compound & space group & case & functional & result \\
\hline
IrAg$_{7}$ & Fm$\bar{3}$m, no. 225 & - & BEEF-vdW & lowest optical phonon at the zone centre (negative if imaginary) 70.47 cm⁻¹ \\
RbSc$_{2}$Cl$_{7}$ & Cmmm, no. 65 & ε$_{biax}$ = +3% in the (001) plane, all other strains zero & r2SCAN meta-GGA & lowest optical phonon at the zone centre (negative if imaginary) 33.78 cm⁻¹; mean electronic relative permittivity 3.366; long-wavelength refractive index (mean over directions) 1.835 \\
InAl$_{3}$P$_{3}$Sb & Pmm2, no. 25 & - & DFT-LDA & lowest optical phonon at the zone centre (negative if imaginary) 63.82 cm⁻¹ \\
Ba$_{2}$IrCu & R3m, no. 160 & - & SevenNet-0 (machine-learned potential) & lowest optical phonon at the zone centre (negative if imaginary) 48.24 cm⁻¹ \\
β-W & - & (110) in-plane biaxial strain of +2.4% & DFT (PBEsol) & lowest optical phonon at the zone centre (negative if imaginary) 90.40 cm⁻¹ \\
SrMgAu$_{2}$Sn & I$\bar{4}$m2, no. 119 & - & HSE06 hybrid DFT & lowest optical phonon at the zone centre (negative if imaginary) 52.79 cm⁻¹ \\
L12 TaCo$_{3}$ & Pm$\bar{3}$m, no. 221 & (111) in-plane biaxial strain of +0.8% & r2SCAN meta-GGA & lowest optical phonon at the zone centre (negative if imaginary) 171.9 cm⁻¹ \\
CaAgZnSi$_{2}$ & I$\bar{4}$m2, no. 119 & - & DFT-LDA & lowest optical phonon at the zone centre (negative if imaginary) 79.76 cm⁻¹ \\